Simulation summary

When Mn4Al3Zn (I4/mmm, No. 139) is calculated with RPA@PBEsol (remark: doubtful: it includes the strain energy of another functional's geometry), the mixing enthalpy with respect to P4/mmm MnAl and P4/mmm MnZn is -5.524 meV atom⁻¹.